Calculated properties

* amorphous Al2O3 with 7.2 OH per nm², N atom (bonded to 2 C and Zr) of intact adsorbed ZrCp(NMe2)3, coverage 0.45 per nm²: r2SCAN on r2SCAN+rVV10 geometries (remark: one small patch, and a learned potential made the glass; the surface is metastable, as it has a lower form; at best metastable, as a reacted form is lower; a bond of the surface opens) Bader effective charge of nitrogen in the ground state -1.27 e, net Bader charge of the core-ionized nitrogen atom, core-hole charge included -1.20 e, ΔN_Bader of the adsorbate (core-hole state minus ground state, overestimates charge transfer) 0.09
* V2AlC (P63/mmc), diffusion of interstitial N, highest-energy transition state of (001) in-plane migration, N with 2 Al and 1 V neighbors: DFT-r2SCAN net Bader charge of nitrogen -2.08 e, Bader atomic volume of nitrogen 13.4 Å3
* bare β-Si3N4 (0001) surface, N atom (in C10H29N5Ta; bonded to 2 C and Ta; N-C 1.45 to 1.46 Å, N-Ta 1.99 Å) of reacted Ta(NMe2)5 (split into C8H23N4Ta (on N and Si), H (on N) and C2H6N (on Si)), adsorption density 0.67 nm⁻²: r2SCAN on r2SCAN+rVV10 geometries (remark: the surface is metastable, as it has a lower form; other products may be lower) Bader effective charge of nitrogen in the ground state -1.20 e, net Bader charge of the core-ionized nitrogen atom, core-hole charge included -1.16 e, ΔN_Bader of the adsorbate (core-hole state minus ground state, overestimates charge transfer) 0.22
* Ta(110) (clean surface), N atom (in NH; bonded to H, and to 4 Ta of the surface) of the adsorbed product of the step NH2* → NH* + H* (earlier: NH2 is adsorbed alone), adsorption density 0.81 nm⁻²: r2SCAN on r2SCAN+rVV10 geometries (remark: the product may have lower forms) Bader effective charge of nitrogen in the ground state -1.55 e, net Bader charge of the core-ionized nitrogen atom, core-hole charge included -1.37 e, ΔN_Bader of the adsorbate (core-hole state minus ground state, overestimates charge transfer) 0.61
* α-cristobalite SiO2(101) with 4.9 single silanols per nm², N atom (in a molecule with no bond to the surface; bonded to 3 C; accepting an H bond from O; one of 2 alike) of intact adsorbed tetramethylethylenediamine, coverage 0.61 per nm²: r2SCAN on r2SCAN+rVV10 geometries Bader effective charge of nitrogen in the ground state -1.14 e, net Bader charge of the core-ionized nitrogen atom, core-hole charge included -1.14 e, ΔN_Bader of the adsorbate (core-hole state minus ground state, overestimates charge transfer) 0.10, peak-to-peak variation of the initial-state nitrogen 1s shift among like atoms 0.07 eV
* m-HfO2(010) with TiN(001) top and bottom electrodes and 3.7 additional O atoms per nm², N atom (bonded to 5 Ti at 2.05 to 2.10 Å; 2.2 Å from the defect's centre; 4.2 Å into the electrode from the electrode's outer plane) at a Ti vacancy (4.2 Å into the electrode from the electrode's outer plane) in a stack: DFT-r2SCAN (remark: one small model of the interface) Bader atomic charge Q_B(N) in the electronic ground state -1.71 e
* IrO2 (P42/mnm), interstitial N, most stable site, N takes a site of O and pushes that atom out, N next to 1 O, host O displaced off the lattice sites: DFT-r2SCAN net Bader charge of nitrogen -0.27 e, Bader atomic volume of nitrogen 7.9 Å3
* Ge(100)-(2×1) with one OH and one H coadsorbed on each dimer in a non-alternating arrangement along the row, N atom (in C4H12NSi; bonded to 2 C and Si; accepting an H bond from O) of the adsorbed product of the step O-H* + SiH2(NEt2)2 → O-SiH2(NEt2)* + HNEt2, adsorption density 0.78 nm⁻²: r2SCAN on r2SCAN+rVV10 geometries (remark: the product may have lower forms) Bader effective charge of nitrogen in the ground state -1.53 e, net Bader charge of the core-ionized nitrogen atom, core-hole charge included -1.33 e, ΔN_Bader of the adsorbate (core-hole state minus ground state, overestimates charge transfer) 0.15
* wurtzite GaN (P63mc), Al on Ga's site next to Sc on Ga's site, charge 0: DFT-r2SCAN Bader partial charge q on one nitrogen atom lying 1.2 Å from the defect center -1.86 e, Bader partial charge q on one nitrogen atom lying 2.0 Å from the defect center -1.82 e, mean Bader charge on 2 N atoms at 2.6 Å from the defect centre -1.67 e, mean Bader charge on 2 Ga atoms at 2.8 Å from the defect centre 1.61 e, mean Bader charge on 2 N atoms at 3.0 Å from the defect centre -1.81 e, Bader partial charge q on one nitrogen atom lying 3.5 Å from the defect center -1.67 e
* Ru(0001) with 1 ML of H in fcc sites, N atom (in a molecule with no bond to the surface; bonded to 2 C and Si) of intact adsorbed trimethyl(pyrrolidino)silane, adsorption density 0.99 nm⁻²: r2SCAN on r2SCAN+rVV10 geometries Bader effective charge of nitrogen in the ground state -1.47 e
* anatase TiO2(001) hydroxylated to 4.7 terminal OH groups/nm², N atom (bonded to H and 2 C) of intact adsorbed imidazole, adsorption density 0.78 nm⁻²: r2SCAN on r2SCAN+rVV10 geometries (remark: the real surface's full reconstruction is left out) Bader effective charge of nitrogen in the ground state -1.34 e, net Bader charge of the core-ionized nitrogen atom, core-hole charge included -1.23 e, ΔN_Bader of the adsorbate (core-hole state minus ground state, overestimates charge transfer) 0.13
* clean AlN(10-10) surface, surface N atom (bonded to 3 Al, and to Si of the adsorbate; level with the adsorbate-free surface's top heavy atom; one of 2 alike) beside reacted Si2H6 (split into H4Si2 (on N) and 2 × H (on Al)), adsorption density 1.08 nm⁻²: r2SCAN on r2SCAN+rVV10 geometries (remark: other products may be lower) Bader effective charge of nitrogen in the ground state -2.38 e, net Bader charge of the core-ionized nitrogen atom, core-hole charge included -1.78 e
* La2O3(0001) (hexagonal, hydroxylated, 10.0 OH/nm²), N atom (in C6H18N3Ti; bonded to 2 C and Ti; accepting an H bond from O; one of 3 alike) of the adsorbed product of the step O-H* + Ti(NMe2)4 → O-Ti(NMe2)3* + HNMe2, adsorption density 0.83 nm⁻²: r2SCAN on r2SCAN+rVV10 geometries (remark: one of several forms of this termination; the surface is metastable, as it has a lower form; the product may have lower forms) Bader effective charge of nitrogen in the ground state -1.28 e, peak-to-peak variation of the initial-state nitrogen 1s shift among like atoms 0.11 eV
* hydroxylated wurtzite ZnO(10-10), with 3.0 terminal OH, 3.0 bridging OH and 3.0 H2O per nm², N atom (in C4H13N2Si; bonded to 2 C and Si) of the adsorbed product of the step O-H* + SiH(NMe2)3 → O-SiH(NMe2)2* + HNMe2, coverage 0.75 per nm²: r2SCAN on r2SCAN+rVV10 geometries (remark: the product may have lower forms) Bader effective charge of nitrogen in the ground state -1.59 e, net Bader charge of the core-ionized nitrogen atom, core-hole charge included -1.34 e, ΔN_Bader of the adsorbate (core-hole state minus ground state, overestimates charge transfer) 0.11
* bare cubic TaN(100), distorted, N atom (bonded to 3 C, and to Ta of the surface) of intact adsorbed NMe3, coverage 0.65 per nm²: r2SCAN on r2SCAN+rVV10 geometries (remark: the thin slab distorts; the surface is metastable, as it has a lower form; the hole is probably overscreened in this small cell) net Bader charge of the core-ionized nitrogen atom, core-hole charge included -1.14 e, ΔN_Bader of the adsorbate (core-hole state minus ground state, overestimates charge transfer) 0.35
* monoclinic HfO2(001) between TaN(001) electrodes, N atom (bonded to 5 Ta at 2.07 to 2.70 Å; 3.2 Å from the defect's centre; in the electrode's outer plane) at C on O's site (2.2 Å into the monoclinic HfO2(001) from the electrode's outer plane) in a stack: DFT-r2SCAN (remark: one small model of the interface; the stack has a lower, rebuilt form) Bader atomic charge Q_B(N) in the electronic ground state -1.66 e